Crystal & System & Method & Remark & Infrared intensity (per cell, summed over both in-plane directions) [km/mol] \\
\hline
OH-terminated α-cristobalite SiO$_2$(101) with 4.9 single Si-OH groups per nm² & band of the O-H stretch of OH bonded to Si (one mode per cell) at the reacting site before the step O-SiMe3* + ZnEt2 → O-ZnEt* + SiMe3Et (earlier: SiMe3(NMe2) binds at O-H and loses NMe2 as HNMe2), cell covering 1.6 square nanometres & DFT (PBEsol) & not checked against measurements; rough, from few k-points & 250 \\